First-principles data

PBE predicts that Hf2Si2SeS (space group P4mm) (uniaxially strained by +1% along [001]) has a softest optical mode frequency at q = 0 (negative if unstable) of 93.19 cm-1.
PBEsol gives Pb2SSe (space group P3m1) a softest optical mode frequency at q = 0 (negative if unstable) of 32.30 cm-1.
PET-OMat-S (machine-learned potential) predicts that intermetallic TaTi2Al6 (space group C222) has a softest optical mode frequency at q = 0 (negative if unstable) of -89.51 cm-1.
PET-MAD-S 1.6 (machine-learned potential) gives ZnTiCl6 (space group R-3) a softest optical mode frequency at q = 0 (negative if unstable) of 28.15 cm-1.